tetragonal CoGa₂O₇Sr₂ in #113 was studied in r²SCAN, where its D_calc equals 4.59 g cm⁻³, its energy above the convex hull of competing phases equals 71 meV atom⁻¹ and its atomization energy per atom equals 5.04 eV per atom.
Within r²SCAN, rutile O₂V is found to have a modulus of rigidity (G) of 120 GPa and a modulus of elasticity of 310 GPa.
Within r2SCAN+U, tetragonal Ac₂Na₂O₁₀V₃ in #139 is found to have an average volume per atom of 12.3 Å3/atom.
Within PBE, monoclinic Al₂Bi₄Sr₃ in #15 is found to have a D_calc of 6.00 g cm⁻³, an energy above the convex hull of competing phases of 34 meV atom⁻¹ and an atomization energy per atom of 2.97 eV per atom.